Computed values

Calculations on Y4PtGa3 [P1, No. 1] with rev-vdW-DF2 yield a density of states within about 0.4 eV of the Fermi energy of 0.807 states/eV per atom.
Calculations on a La substitutional on Ba in Ba2PdCuAl6 [R-3m, No. 166] (site fraction 1/8) with HSEsol+SOC yield a density of states within about 0.4 eV of the Fermi energy of 0.257 states/eV per atom.
Calculations on Hf2NiAl3 [R-3m, No. 166] with vdW-DF3-opt2 yield a density of states within about 0.4 eV of the Fermi energy of 0.809 states/eV per atom.
Calculations on AuTeH [P-1] with HSE06+D3(BJ) yield a density of states within about 0.4 eV of the Fermi energy of 0.093 states/eV per atom.
With HSE06, we obtain for V substituting for Zr (4-fold site) in Zr5Ni4Al [P4/m] (1 in 15) a density of states within about 0.4 eV of the Fermi energy of 0.479 states/eV per atom, a spin polarization near E_F of 0.39 %, a total spin magnetic moment of the cell of 3.186 μ_B and a largest on-site spin moment of 2.854 μ_B.
With r²SCAN, we obtain for YAu8Al2 [C2/m, No. 12] a density of states within about 0.4 eV of the Fermi energy of 0.279 states/eV per atom.
With r2SCAN+SOC, we obtain for an Al substitutional on Zn in ZrAgZn2 [Fm-3m, No. 225] (site fraction 1/16) a density of states within about 0.4 eV of the Fermi energy of 0.410 states/eV per atom.
With HISS, we obtain for a S substitutional on O (site 2 of 3) in BaNbP2O8 [C2/m, No. 12] (site fraction 1/24) (remark: doubtful: the average over energy may be far from the value at the Fermi level itself, and can even change the other way) a density of states within about 0.4 eV of the Fermi energy of 0.175 states/eV per atom.
Calculations on SrAg6In4 [P3, No. 143] with OFR2 yield a density of states within about 0.4 eV of the Fermi energy of 0.388 states/eV per atom.
With r²SCAN, we obtain for a neutral Mo vacancy (next to 2 Mo and 6 V) in V3Mo5 [Im-3m, No. 229] (32-atom supercell) a density of states within about 0.4 eV of the Fermi energy of 0.765 states/eV per atom.
Calculations on neutral antisite In on the Sn sublattice (site 2 of 3) in Sr2InRh3Sn4 [P-4m2, No. 115] (30-atom supercell) with PBEsol yield a density of states within about 0.4 eV of the Fermi energy of 0.599 states/eV per atom.
With PBEsol, we obtain for a neutral Si vacancy (site 4 of 12) in GeSi12C3 [P1, No. 1] (32-atom supercell) (remark: doubtful: it relaxed to a cell whose proportions differ from the given one's by over 8%) a density of states within about 0.4 eV of the Fermi energy of 0.206 states/eV per atom.